Within WC, SnMg3O (space group Pm-3m) is found to have a cell volume per atom of 16.6 Å^3/atom.
Within BEEF-vdW, BaCaOS (space group P63mc) is found to have a cell volume per atom of 26.7 Å^3/atom.
Au5Ta (space group C2/m) was studied in r2SCAN meta-GGA, where its cell volume per atom equals 17.6 Å^3/atom.
Within AM05, Al2PtBa (space group R-3m) is found to have a cell volume per atom of 24.3 Å^3/atom.
Zr2Ru3Sn (space group P-3m1) was studied in r2SCAN meta-GGA, where its cell volume per atom equals 16.9 Å^3/atom.
Al4AsSb3 (space group Amm2) (under 1 GPa) was studied in PET-OMat-S (machine-learned potential), where its cell volume per atom equals 28.0 Å^3/atom.
Cu3Ti (space group Fm-3m) was studied in DFT (PBEsol), where its cell volume per atom equals 12.4 Å^3/atom.
Within WC, BaCs2H4 (space group I4/mmm) is found to have a cell volume per atom of 28.6 Å^3/atom.